DFT results

MACE-MPA-0 (machine-learned potential) predicts that the Y-Zr-Co compound YZr$_2$Co$_3$ [P4/mmm, No. 123] has a second-order elastic constant C$_{44}$ of 26.36 GPa, a polycrystalline Poisson's ratio ν (Hill average) of 0.344, a speed of sound (longitudinal, polycrystalline) of 4.752 km s⁻¹, a polycrystalline shear wave velocity of 2.319 km s⁻¹ and a Θ$_D$ (elastic) of 300.5 K.